N_O defect in amorphous InGaZnO4 with a low mass density of 5.24 g cm⁻³, O site originally coordinated by two Ga at 1.80 and 1.87 Å and one Zn at 1.95 Å | r²SCAN (remark: a learned potential made the glass; not checked against measurements, and a related check on crystals missed; a single hole may be bound too weakly; one site in one model; the holes would rather be in the valence band) | E_c − ε(+/0) 1.37 eV | ε(+/0) − E_v -0.13 eV